DFT results

Crystal & Space group & System & Functional & Remark & Result \\
\hline
intermediate of the gas-phase ligand exchange Ti(N(CH3)2)3Cp + AlH3 → TiH(N(CH3)2)3 + AlH2Cp & - & spin multiplicity 1, containing both the breaking and the forming bonds & ωB97X-D3(BJ) & - & titanium–carbon distance for the bond that the reaction cleaves 2.82 angstrom; Mayer bond order of the Ti–C bond broken in the reaction 0.41; aluminum–hydrogen distance for the bond that the reaction cleaves 1.66 angstrom; Mayer bond order of the Al–H bond broken in the reaction 0.52; Ti–H separation for the bond created by the reaction 1.86 angstrom; MBO(Ti–H) for the bond formed during the reaction 0.45 \\
the reaction AlClF2* → AlF2* + Cl* on Al/Ru-terminated RuAl(110) & - & - & rev-vdW-DF2 & this method missed its lab check & reaction barrier measured from the adsorbed reactant 0.11 eV; apparent activation barrier, referenced to the gas-phase reactant -1.91 eV \\
vanadium nitride & #225 & under (001)[110] shear, all other stress components relaxed & PBEsol & not checked against measurements; in r2SCAN the structure is unstable, or nearly so, even before it's strained; earlier instabilities weren't tested & γ$_{eng}$ at τ$_{peak}$ 38.5 % \\
non-crystalline In-Zn oxide of metal composition In:Zn = 2:1 & - & Zn atom (neighbours O at 1.96, 2.07, 2.14 and 2.16 Å; H at 1.82 Å; nearest metal Zn at 2.96 Å; 1.82 Å from the defect) at two interstitial H from a split H2 (charge 0; as one H on metal and a hydroxyl; the metals nearest to either H are Zn at 1.8 Å, In at 2.0 Å, Zn at 2.5 Å, In at 2.6 Å and In at 2.6 Å) & r2SCAN & not checked against measurements; a learned potential made the glass; with the core hole its sign may differ & initial-state Zn 1s binding energy relative to the average for zinc in the defect-free film 0.23 eV; Zn 1s binding energy shift in the initial-state approximation, relative to the same atom without the defect -0.03 eV \\
hafnon (hafnium silicate) & - & complex formed by Si on the Hf site and an O vacancy defect (Si$_{\mathrm{Hf}}$–Vac$_{\mathrm{O}}$), charge -1, spin 1/2, about C1 symmetry, nucleus: O with 2 Si at 1.67 to 1.76 Å and 1 Hf at 2.23 Å, 1.76 Å from the atom with the most spin & r2SCAN on HSE06 geometries & - & ¹⁷O nuclear quadrupole coupling e²Qq/h 4.19 MHz; spin-up minus spin-down electron count in the atom's Voronoi cell 0.024 electrons \\
sapphire (alumina) & - & complex formed by Zn replacing Al and an Al vacancy defect (Zn$_{\mathrm{Al}}$–Vac$_{\mathrm{Al}}$), charge -2, spin 1, about C1 symmetry, nucleus: Al with 6 O at 1.83 to 1.96 Å, 4.66 Å from the atom with the most spin & HSE06 & - & ²⁷Al C$_Q$ -2.75 MHz; asymmetry of the EFG tensor 0.52; spin-up minus spin-down electron count in the atom's Voronoi cell -0.004 electrons; integrated s spin density inside the atomic PAW sphere -0.002 electrons; atomic p spin population ρ$_p$ (PAW sphere) -0.004 electrons \\
α-quartz GeO2 & P3121 & Al on Ge's site next to N on O's site, charge +1, spin 1/2, about C1 symmetry, nucleus: O with 1 Al at 1.70 Å and 1 Ge at 1.71 Å, 2.56 Å from the atom with the most spin & HSE06 & - & ¹⁷O HFC principal value A$_{ii}$ (lowest in magnitude) -15.6 MHz; intermediate-magnitude principal value of the ¹⁷O hyperfine tensor -15.9 MHz; ¹⁷O A-tensor eigenvalue of largest magnitude -23.3 MHz; core spin-polarisation contribution to A$_{iso}$(¹⁷O) 1.42 MHz \\
α-AlF$_3$(01$\bar{1}$2) at the hexacoordinated surface site & - & reaction Al* + 3 F* + 3 Ga(NMe2)3(g) → Al vacancy + Al(NMe2)3(g) + 3 GaF(NMe2)2(g) at a top Al atom (originally bonded to 6 F), 1.92 nm² supercell & r2SCAN+rVV10 & this method missed its lab check on which materials etch & total reaction energy per atom removed 6.73 eV \\
amorphous oxide with a metal composition of In:Ga:Zn = 1:2:1 & - & hydroxyl's O at interstitial H (charge +1) & LAK with a full core hole on r2SCAN geometries & such values missed their lab check; a learned potential made the glass; some sites include a lasting rearrangement of the glass & site-to-site scatter of the normalized first moment of the O K-edge absorption spectrum (1σ, 32 sites) 0.28 eV; O K-edge XAS centroid (528–548 eV, 1 eV broadening, calibrated to the measured ZnO peak, averaged over the 8 O sites bonded to 2 Ga) 539.49 eV; O K-edge XAS centroid (528–548 eV, 1 eV broadening, calibrated to the measured ZnO peak), averaged over the 5 sites bonded to 1 Ga and 1 Zn 539.48 eV; O K-edge XAS centroid (528–548 eV, 1 eV broadening, calibrated to the measured ZnO peak), averaged over the 3 sites bonded to 2 In and 1 Zn 539.13 eV; O K-edge XAS centroid (528–548 eV, 1 eV broadening, calibrated to the measured ZnO peak), averaged over the 5 sites bonded to 1 In and 1 Ga 539.62 eV; 3-site mean of the normalised first moment M$_1$/M$_0$ of the O K-edge XAS for absorbers bonded to 1 In, 1 Ga and 1 Zn (528–548 eV integration window, 1 eV broadening, calibrated against the measured ZnO peak) 539.55 eV \\
Ru & Fm-3m & Cr on Ru's site at the intrinsic stacking fault on (111) & r2SCAN & - & μ(Cr) at the nearest site to the fault plane 1.69 Bohr magnetons; μ(Cr) far from the fault 2.24 Bohr magnetons \\
[Fe(C$_6$H$_5$O$_2$)(H$_2$O)$_4$]⁺(aq) & - & octahedral, quintet, ligand bound by 1 phenolic O and 1 phenolic OH, protonated at coordinated phenolic O; ligand, in any protonation state: catecholate & ωB97M-V/SMD//B3LYP-D4 with no outer waters & - & IAO-derived charge on the iron atom 1.41 e; intrinsic atomic orbital charge on the catecholate ligand -0.75 e; ⟨q$_{IAO}$⟩ of the H₂O ligands 0.08 e; intrinsic atomic orbital (IAO) charge of the most positive hydrogen 0.435 e; Fe spin population 3.77 \\
monoclinic zirconia & - & complex formed by La replacing Zr and Si replacing Zr (La$_{\mathrm{Zr}}$–Si$_{\mathrm{Zr}}$), charge state -1 & r2SCAN & - & Bader charge of one Zr atom 4.8 Å from the defect center 2.65 e \\
reaction of HF with the zirconium silicate model compound ZrF$_3$-OSi(OH)$_3$ to break the Zr–O bond under aqueous conditions & - & 3 additional explicit water molecules, 1 M etchant, pathway in which the metal first binds the incoming group & r2SCAN-D4/SMD//B3LYP-D4 & this method missed its lab check; includes the metal's uptake of water; the metal may hold too few waters; forms with a further bridge, which can be much lower, were left out & ΔG of the reactant complex vs. separated reactants (25 °C) -68.8 kJ mol⁻¹; Gibbs free energy of the first transition state (Zr-F bond formation and H transfer) relative to the separated reactants at 25 °C -32.9 kJ mol⁻¹; Gibbs free energy at 25 °C of intermediate Int1 (after the metal binds a new ligand other than water, before bond cleavage) referenced to the infinitely separated reactants -78.1 kJ mol⁻¹; ΔG of TS2 vs. separated reactants (H transfer, 25 °C) -80.4 kJ mol⁻¹; relative Gibbs energy ΔG of INT2 (bond uncleaved, incoming non-water group bound to the metal, 25 °C, separated reactants as zero) -78.4 kJ mol⁻¹; ΔG‡ for Zr-O bond cleavage via TS3 measured from the separated reactants at 25 °C -57.4 kJ mol⁻¹ \\
fluorinated ($\bar{1}$11) facet of m-HfO$_2$ carrying 18.3 F per square nanometre & - & reaction Hf* + CO(g) → Hf(CO)* at a top Hf atom (originally bonded to 6 F; already out on the surface, 6.3 Å from its lattice site), restructured surface, 1.31 nm² supercell & ωB97M-V//r2SCAN+rVV10 & not checked against measurements; a state may be metastable; the surface has many rebuilt forms, and lower ones may exist; the surface is metastable, as it has a lower form & reaction energy of ligand uptake -0.57 eV \\
amorphous In-Ga oxide (In:Ga = 3:1) & - & O atom (neighbours Ga at 1.86 Å (which has 4 O), In at 2.23 Å (5 O), In at 2.26 Å (6 O), In at 2.59 Å (6 O); 2.4 Å from the defect) at an O vacancy (charge +2; the missing O was bonded to 3 In and 1 Ga; nearest metals In at 1.9 Å, In at 2.2 Å, Ga at 2.4 Å, In at 2.6 Å and In at 3.3 Å) & HSE06 on r2SCAN geometries & such values missed their lab check; a learned potential made the glass; the sign means little, as η is near 1 & nuclear quadrupole coupling constant C_Q of ¹⁷O 3.35 MHz; asymmetry η$_Q$ of the quadrupole coupling tensor 0.82 \\
Co at the Mo/β-Si$_3$N$_4$ coincidence phase boundary, (110) plane of Mo against (0001) plane of β-Si$_3$N$_4$ & - & interfacial solute density of one atom per 1.05 nm², 15:2 surface cells in coincidence at 19.5°, Si$_3$N$_4$ side strained by 3.6% and 1.5% & r2SCAN & this method missed its lab check; an idealized interface, with no sites tried inside the Si3N4; the fracture surfaces are metastable; the parted face has a broken bond, near which the guest sits; includes a transfer of charge that parted faces wouldn't have & ΔW$_{sep}$ per solute atom (Rice-Wang), solute on the Si$_3$N$_4$ fracture surface, negative for embrittlement -0.55 eV; ΔW$_{sep}$ (solute on the Si$_3$N$_4$ fracture surface) -0.08 J/m2 \\